Simulation summary

tetragonal Sn₃Cd₅ in P4/mmm
functional: DFT (PBEsol)
density of states within about 0.2 eV of the Fermi energy: 0.401 states/eV per atom

Sn4GeS4Se in R3m
functional: DFT (PBEsol)
ΔEf: -0.41 eV atom⁻¹

orthorhombic ZrHfSr₂F₁₂ in C222, with the lattice vectors of Ba₂HfZrF₁₂
functional: DFT (PBEsol)
remark: doubtful
electron effective mass m*: 8.49 m₀

Cd2SeTe, sheet
functional: DFT-LDA
electron work function: 5.29 eV

trigonal Mo₅WN₃ in P3m1
functional: DFT (PBEsol)
remark: without LO-TO splitting
highest optical phonon frequency at Γ: 638 cm-1

CsRbK2Pt2Te4 in C2, +1% biaxial strain in the (010) plane, other dimensions held
functional: r2SCAN meta-GGA
ΔE vs. the undeformed cell: 1.599 meV atom⁻¹
mean in-plane stress σ∥ (positive = tensile): 0.714 GPa

tetragonal potassium tetrafluoroaurate in P4/mmm
functional: SG4
ΔEf: -1.51 eV atom⁻¹

Ge2SiN4 in Fd-3m, -0.75% biaxial strain in the (001) plane
functional: DFT (PBEsol)
mass density: 5.846 g/cc
mean NN distance: 1.845 Å
minimum first-shell distance around N: 1.793 Å
longest N–X distance (X = first-shell neighbor): 1.996 Å
lattice strain Δd/d0 of the (001) planes: 0.585 %